Y5Cu2Te2 [Cmce] was studied in r²SCAN+rVV10, where its volume equals 25.7 Å³/atom.
Within r2SCAN, the (001) surface of PbPdF4 [I4/mcm] is found to have a surface energy of 0.36 J/m2.
BeTe [No. 216] was studied in HSE06, where its calculated least direct gap equals 4.47 eV, its calculated band gap with spin-orbit coupling equals 2.35 eV, its density equals 5.07 g/cm³ and its energy above competing phases equals -500 meV/atom. Measurements on it find a smallest direct gap of 4.1 eV (zinc blende, 300 K, optical reflection), a band gap of 2.8 eV (zinc blende, 300 K, indirect, optical reflection) and a density of 5.09 g/cm³ (zincblende, calculated density).
the VPrSrO4(100) surface [No. 107] was studied in r2SCAN, where its surface energy equals 1.24 J/m2.
Within r²SCAN+rVV10, Pt3Pb2Te2 [Pmmn] is found to have a density of 12.22 g/cm³, an energy above competing phases of 51 meV/atom, a cohesive energy of 4.54 eV/atom and a states at Fermi level of 0.25 per eV per atom.
Within r2SCAN, Pd6S [P-31c] is found to have a volume of 15.3 Å³/atom.
Within r2SCAN, Mo3B [No. 63] is found to have a root-mean-square Fermi velocity of 3.89 10⁵ m/s, a plasma frequency along a of 3.84 eV, a plasma frequency along b of 4.19 eV and a plasma frequency along c of 4.87 eV.
DyPdZn [P-62m] was studied in anisotropic Eliashberg theory in r²SCAN, where its superconducting temperature by anisotropic Eliashberg theory in r2SCAN equals 2.5 K.
Hf2V2C3 [C2/m] was studied in HSE06, intrinsic part, bands filled at 300 K, where its spin Hall conductivity in HSE06 equals -319 ħ/e S/cm and its spin Hall conductivity in HSE06 with the spin along its own flow equals 99 ħ/e S/cm.
the Ga2Ag4La(131) surface [No. 65] was studied in r2SCAN, where its work function equals 3.99 eV.
Within Boltzmann equation in r²SCAN+rVV10, with Hg's mass set to 112.4, HgCu2SiTe2Se2 [No. 42] (temperature: 300, mass of: Hg, mass: 112.4) is found to have a mean lattice thermal conductivity at 300 K by the Boltzmann equation in r2SCAN, with one element's mass changed of 1.10 W/(m K), a lattice thermal conductivity in its best direction at 300 K by the Boltzmann equation in r2SCAN, with one element's mass changed of 1.31 W/(m K), a lattice thermal conductivity in its worst direction at 300 K by the Boltzmann equation in r2SCAN, with one element's mass changed of 0.87 W/(m K), a ratio of the best direction's lattice thermal conductivity to the worst's at 300 K by the Boltzmann equation in r2SCAN, with one element's mass changed of 1.49, a mean lattice thermal conductivity with one isotope of each element at 300 K by the Boltzmann equation in r2SCAN, with one element's mass changed of 1.11 W/(m K) and a mean width of the phonons, as a share of their frequency, at 300 K by the Boltzmann equation in r2SCAN, with one element's mass changed of 4.58 %.
Within r²SCAN+rVV10, Ni3InSnSe2 [R-3m] is found to have a width of the hyperbolic range of photon energy of 0.00 eV, a chroma C* of 2, a lightness L* of 74, a redness a* of 2, a yellowness b* of 1 and a least plasma energy over polarisations of 2.63 eV.